Simulation summary

Task: estimate the DFT-LDA result for SnPdAg2 (100) (space group Pmmn, no. 59) (4.6 Å thick film).
Answer: nearest-neighbor distance averaged over all atoms 2.681 Å, slab thickness d between the centres of the outermost atoms 2.512 Å and separation of the closest pair of atoms 2.635 Å

Q: What does PET-OMat-S (machine-learned potential) give for Sn2Zn3MgGe2N8 (space group P1, no. 1)?
A: The enthalpy of formation is -0.21 eV atom⁻¹.

Task: estimate the r²SCAN+D3(BJ) result for a Zn atom occupying a Ga lattice site (site 1 of 4) in AlGa2InAs4 (space group R3m, no. 160) (site fraction 1/12) (remark: doubtful: it includes the strain energy of another functional's geometry).
Answer: substitution energy E_sub 0.84 eV

Task: estimate the GGA-PBE result for the (100) surface of Ni2AlAs (space group Pmn21) (3.5 Å film) (remark: doubtful).
Answer: vacuum work function 4.50 eV

Q: What does GGA-PBE give for a neutral Al-on-Ga antisite in AlGaZr4C2 (space group P-6m2, no. 187) (cell size N_atoms = 32)?
A: The density of states within about 0.4 eV of the Fermi energy is 0.392 states/eV per atom.

Q: What does r²SCAN give for a neutral Si-on-Ge antisite in GeSi4 (space group R-3m, no. 166) (Ge-rich environment, 30 atoms per supercell) (remark: doubtful: it includes the strain energy of another functional's geometry)?
A: The ΔEf is -0.03 eV.

Task: estimate the GGA-PBE result for ZrCs2PAs (space group Immm, no. 71).
Answer: enthalpy of formation -0.27 eV atom⁻¹

Task: estimate the r²SCAN result for a neutral N vacancy (site 7 of 8) in Al3B5N8 (space group Cm) (32-atom cell).
Answer: average outward breathing displacement of the defect's nearest neighbours 0.114 Å and largest host-atom relaxation distance 0.199 Å

Task: estimate the SevenNet-0 (machine-learned potential) result for SnHfScKO6 (space group Pm, no. 6) (remark: doubtful: the cell and its end members may not have kept one structure).
Answer: KScSn2O6–KScHf2O6 mixing energy (Pmm2 endmembers as reference) -4.856 meV atom⁻¹

Q: What does GGA-PBEsol give for CoRuSi2 (space group P2_1, no. 4)?
A: The density of states within about 0.2 eV of the Fermi energy is 0.595 states/eV per atom, the spin polarization near the Fermi level is -12.59 % and the maximum atom-resolved spin moment is 0.559 μ_B.

Task: estimate the MACE-MPA-0+D3(BJ) (machine-learned potential) result for a (110)-oriented surface of zircon (ZrSiO4) (7.0 Å thick film).
Answer: surface energy per unit area 1.45 J m-2

Task: estimate the PET-OMat-S (machine-learned potential) result for Ni3Ge2 (space group P-6m2, no. 187).
Answer: enthalpy of formation -0.26 eV atom⁻¹